DFT results

protonolysis reaction VOCl3(g) + N2H4(g) → VO(NH2NH)Cl2(g) + HCl(g) by r2SCAN-D4//ωB97X-D3(BJ) (remark: the same calculation in ωB97M-V missed its lab check on activation energies; the saddle lies below the separated products) -> activation enthalpy at 298 K (from separated reactants, singlet path) -27.6 kJ/mol
CCCHCHCO* dissociation to CCHCHCC* + O* at the (100) surface of rhodium by r2SCAN+rVV10//rev-vdW-DF2 (remark: not checked against measurements) -> reaction energy (each species adsorbed separately) 0.54 eV
transition state of the gas-phase oxidative addition IrCp + H2O → IrHCp(OH), singlet-state reaction by ωB97X-D3(BJ) -> magnitude of the imaginary frequency 1152 cm-1, total Hirshfeld charge on the first reactant's atoms 0.01 e
the aqueous cleavage of the Ge-Si bond of GeH2-Si on an edge of a ten-atom cage cut from silicon and capped with H, as on a (100) face, with Si elsewhere (a cluster model of SiGe) by HF2⁻, 3 further explicit waters, etchant at 1 mol/L, direct path with no adduct by ωB97M-V/SMD//B3LYP-D4 (remark: this method missed its lab check; the change with temperature is unreliable; ωB97M-V's barriers for Ge and SiGe are far above those from measured etch rates) -> Gibbs energy barrier at 80 °C (largest rise from the reactants or any minimum reached first) 164.3 kJ/mol, log10 of the Eyring rate per bond in s⁻¹ (80 °C, 1 mol/L of etchant) -11.4
amorphous ternary oxide containing gallium and zinc in a mole ratio of 1 to 1, hydroxyl's H at interstitial H (charge -1; with two electrons trapped on metals) by LAK on r2SCAN geometries (remark: such values missed their lab check, which had only other elements; a learned potential made the glass; some sites may ionize in a larger cell; most sites include a lasting rearrangement of the glass) -> size of the quadrupole coupling C_Q of ²H (mean over the 6 sites where its O is bonded to 2 Zn) 0.263 MHz, size of the quadrupole coupling C_Q of ²H (mean over the 6 sites where its O is bonded to 3 Zn) 0.204 MHz
unsupported 6-cation-layer Hf0.5Zr0.5O2 (101) slab cleaved from the tetragonal P42/nmc phase, indexed on a 3.6 × 3.6 × 5.2 Å cell, Hf and Zr in alternate planes, with 2 H2O taken up on each face, doped with 1 Ge for Hf per 45 Å² cell, dopants in the middle layers by r2SCAN+rVV10 (remark: not checked against measurements; sensitive to the arrangement of H; the k-mesh can miss a band edge) -> ionisation energy (face with the higher vacuum level before doping) 6.89 eV, ionisation energy (face with the lower vacuum level before doping) 6.68 eV, electron affinity (face with the higher vacuum level before doping) 2.46 eV, electron affinity (face with the lower vacuum level before doping) 2.25 eV, calculated band gap (counting any surface states) 4.4 eV
Ru substituting for Al at the coincidence interface of Al3Sc(111) with N-terminated TiN(111), one solute atom per 0.87 nm², matched at 1:4 surface cells, rotated by 0°, TiN strained by -3.4% and -3.4% by DFT-r2SCAN (remark: not checked against measurements; an idealized interface, with no sites tried inside the TiN; the conductor would break within itself first) -> free-surface segregation energy from a substitutional site in bulk Al3Sc (negative if bound) (solute on the Al3Sc fracture surface) 0.43 eV
wurtzite GaN (P63mc), Cd on Ga's site next to Mn on Ga's site, charge -1, spin 2, about Cs symmetry, nucleus: Ga with 4 N at 1.90 to 1.96 Å, 3.2 Å from the atom with the most spin, mean of 2 alike by DFT-HSE06 -> quadrupole coupling eQVzz/h of ⁶⁹Ga -9.70 MHz, field-gradient asymmetry η 0.47, net spin on the atom (in its Voronoi cell) 0.013 electrons, net s spin on the atom (in its PAW sphere) 0.005 electrons, net p spin on the atom (in its PAW sphere) 0.010 electrons, net d spin on the atom (in its PAW sphere) 0.001 electrons